Crystal; Symmetry; System; Method; Remark; Calculated band gap [eV]; experiment
PtSe2; Pa-3; -; DFT-HSE06; -; 0.00; PtSe2 (1T, P-3m1): band gap = 0.62 eV (film, bilayer, scanning tunneling spectroscopy)
Al2NP; R3m; -; DFT-HSE06; -; 0.31; -
monoclinic La6PAs5; C2/m, monoclinic; (010)-oriented surface, 12.9 Å thick; GAM; doubtful: the gap is so narrow that the bands may be crossed or inverted; 0.14; -
NiAuSn4; P21/c; (001) surface, 13.2 Å film; DFT (LDA); -; 0.00; -